First-principles data

Q: What does PBE give for hexagonal FeWN2 in #194?
A: The magnetic moment per atom is 0.00 μB/atom.

Q: What does r²SCAN+rVV10 give for tetragonal Bi3O4I in #123?
A: The magnetic moment per atom is 0.00 μB/atom.

Q: What does r²SCAN give for tetragonal TiNbCu in #129?
A: The magnetic moment per atom is 0.00 μB/atom.

Q: What does r²SCAN give for tetragonal Co4Be2SiB in #139?
A: The magnetic moment per atom is 0.00 μB/atom.

Task: estimate the r²SCAN+rVV10 result for tetragonal UMn2N in #129.
Answer: magnetic moment per atom 0.70 μB/atom

Q: What does r²SCAN+U give for Cr2O3F in P1?
A: The magnetic moment per atom is 0.83 μB/atom.

Task: estimate the r²SCAN result for monoclinic RbGaCr2O8 in #12.
Answer: magnetic moment per atom 0.00 μB/atom

Q: What does PBE give for K2NiAs2 in Immm?
A: The magnetic moment per atom is 0.00 μB/atom.

Q: What does r²SCAN+rVV10 give for BaCd2MnTe4 in P3121?
A: The magnetic moment per atom is 0.00 μB/atom.

Q: What does PBE give for EuCr2B6 in Immm?
A: The magnetic moment per atom is 0.00 μB/atom.

Task: estimate the r²SCAN result for Cs2MgSiO4 in I-4.
Answer: magnetic moment per atom 0.00 μB/atom

Task: estimate the r²SCAN+rVV10 result for monoclinic TlAuSe3 in #15.
Answer: magnetic moment per atom 0.00 μB/atom

Task: estimate the r²SCAN result for Sc4NiAs in P21/m.
Answer: magnetic moment per atom 0.20 μB/atom

Q: What does r²SCAN give for cubic Ho2OsGa6 in #225 (remark: 4f moments left out)?
A: The magnetic moment per atom is 0.00 μB/atom.

Task: estimate the r²SCAN result for monoclinic SrAc2HfO6 in #14.
Answer: magnetic moment per atom 0.00 μB/atom

Q: What does r²SCAN+D4 give for orthorhombic HgPt(CN)2 in #71?
A: The magnetic moment per atom is 0.00 μB/atom.